Calculated properties

CPbSn2 (#31) by DFT-r2SCAN => volume 26.4 Å³/atom